DFT results

- bare Ru(0001), surface Ru atom (bonded to H and 9 Ru, and to C of the adsorbate; 0.1 Å above the adsorbate-free surface's top heavy atom; one of 3 alike) beside reacted Ru(EtCp)2 (split into C14H16Ru (on Ru) and 2 × H (on Ru)), coverage 0.99 per nm²: r2SCAN ΔSCF on r2SCAN+rVV10 geometries (remark: its lab check passed, but had no case like this; other products may be lower) ruthenium 3d5/2 electron binding energy below the Fermi level after calibration against a single experimental peak 279.81 eV, XPS chemical shift of Ru 3d5/2 from the substrate component -0.18 eV, initial-state contribution to the Ru 3d5/2 core-level shift relative to the substrate peak -0.17 eV, final-state term of ΔEB(Ru 3d5/2) relative to the substrate peak -0.01 eV